First-principles data

We ran RPBE//rev-vdW-DF2 on the reaction Al(N(CH3)2)(dmap)* → Al(dmap)* + N(CH3)2* on Al/Cu-terminated η2-CuAl(001) (axes b < c < a) (dmap: 1-dimethylamino-2-propoxide) (remark: this method puts whole depositions too far uphill) and found that its reaction energy relative to isolated adsorbed species, without coadsorbate interactions is 0.12 eV. We ran rev-vdW-DF2 on the reaction cyclo[C(CC)CCCHCH]* → CHCHC(CC)CC* on Al/Ru-terminated RuAl(110) (remark: not checked against measurements) and found that its reaction energy relative to isolated adsorbed species, without coadsorbate interactions is 0.77 eV. We ran rev-vdW-DF2 on the reaction SiH₂I₂* → SiH₂I* + I* on Si-terminated NbSi₂(10-12) precovered with 7.8 CH₃ per nm² (surface cell area 1.53 nm²) (remark: not checked against measurements; the surface itself rearranges; an adsorbed state may be short-lived; it may split as it lands; may include a further rebuilding of the surface) and found that its reaction energy relative to isolated adsorbed species, without coadsorbate interactions is -0.84 eV. We ran r2SCAN+rVV10 on the etch step *Ru + *OH + HCl(g) → *Ru-Cl + H2O(g) (HCl turning OH into H2O; once the site has reacted with 1 HCl) on bare (110) facet of RuO₂ (1.18 nm² surface cell) (remark: not checked against measurements; r2SCAN+rVV10's magnetism here may be an artefact) and found that its ΔE_rxn (separated reactants → separated products) is 0.91 eV, its minimum ΔE_rxn over the sites sampled (separated reactants → separated products) is -0.17 eV and its energy of reaction from the isolated reactants to the adsorbed products, without desorption is -1.57 eV.